Compound  Symmetry  Case  Functional  E_vac − E_VBM [eV]
RbSeS₄  P1̄  (101̄) surface  r²SCAN+rVV10  4.93
chalcopyrite CuAlS2  I-42d  (110) surface  r2SCAN  5.65